According to r2SCAN+rVV10, Cr₃Ti₂WO₁₆ (No. 11) has a computed band gap of 1.9 eV. At the r2SCAN meta-GGA level, ZnSc₂Se₄(111) (No. 227) shows a surface energy of 0.7 J/m2.